Within r2SCAN, rhodium incorporated on the gallium sublattice in ZB GaAs (net spin 2 μB at charge 0 and 3 μB at charge -1) (remark: the spin is unsure; such values missed their lab check) is found to have a relaxation energy (charge 0, from the geometry of charge -1) of 0.11 eV, a Huang Rhys factor (charge 0, from the geometry of charge -1) of 7.7, an effective phonon energy (charge 0, along the 0/-1 configuration coordinate) of 13 meV, a relaxation energy (charge -1, from the geometry of charge 0) of 0.12 eV, a Huang Rhys factor (charge -1, from the geometry of charge 0) of 8.1 and an effective phonon energy (charge -1, along the 0/-1 configuration coordinate) of 14 meV.
Within DD-r2SCAN, niobium incorporated on the gallium sublattice in 3C-GaP (net spin 1 μB at charge +1 and 2 μB at charge 0) (remark: such values missed their lab check) is found to have a relaxation energy (charge +1, from the geometry of charge 0) of 0.12 eV, a Huang Rhys factor (charge +1, from the geometry of charge 0) of 4.3, an effective phonon energy (charge +1, along the +1/0 configuration coordinate) of 25 meV, a relaxation energy (charge 0, from the geometry of charge +1) of 0.12 eV, a Huang Rhys factor (charge 0, from the geometry of charge +1) of 4.2 and an effective phonon energy (charge 0, along the +1/0 configuration coordinate) of 26 meV.